Computed values

With rVV10, we obtain for Sn3ZnO4 (Pm) a direction-averaged hole mass m_h (harmonic mean) of 0.631 m_e, an isotropic shear modulus μ (Hill approximation) of 14.03 GPa, a VRH Young's modulus of 35.82 GPa and a ν_H of 0.277. Calculations on Bi₃Ni₄Hf₄Sb (#42) with rVV10 yield a cell volume per atom of 22 Å³/atom. With PBEsol, we obtain for the (100) surface plane of Pt₂Ti₂Mg (#127) (11.3-Å-thick slab) a vacuum work function of 4.1 eV. Calculations on the C_N defect (4-fold site) in Ca₃Li₄Si₂N₆ (#12) (1-in-12 replacement) with SevenNet-l3i5 (machine-learned potential) yield a ΔE_sub of 2.9 eV. Calculations on the (100) surface plane of AlInCu₂Te₄ (#121) (15.2-Å-thick slab) with HSE06 yield an ionization potential of 4.9 eV. Calculations on a slab model of the (100) surface of Sc₃SiN (about 9 Å thick, orientation given in the ordered crystal's axes, with indium in place of the outermost scandium) with PBEsol yield a ⟨d_NN⟩ of 2.317 Å, a thickness between the outermost atoms of 9.078 Å and a nearest-neighbour separation between a substitutional atom and the host film of 2.613 Å. Calculations on the Na_Ca defect in AlPtCa (#129) (1-in-8 replacement) with HSE06 yield a mean density of states in a window of roughly ±0.4 eV centred on E_F of 0.351 states/eV per atom. With TPSS, we obtain for the (110) surface plane of AuKC₂ (#123) (9.0-Å-thick slab) an ionization potential of 4.8 eV. With HSE06, we obtain for the neutral Va_Sb defect in Sn₃AuSb₂ (#139) (simulation box of 30 atoms) a mean density of states in a window of roughly ±0.4 eV centred on E_F of 0.395 states/eV per atom. With r²SCAN, we obtain for NaZn4P3 (C2/m) a theoretical E_g of 0.6 eV. With PBEsol, we obtain for the (101) surface plane of Ir₅CrV₄ (#123) (10.7-Å-thick slab) a theoretical E_g of 0.0 eV. With PBEsol, we obtain for Cu2InAlSe4 (I-42m) an isotropic shear modulus μ (Hill approximation) of 25.13 GPa, a VRH Young's modulus of 67.16 GPa, an elastic constant C11 of 88.86 GPa, an elastic constant C12 of 59.55 GPa, an elastic constant C13 of 57.43 GPa and an elastic constant C33 of 88.73 GPa.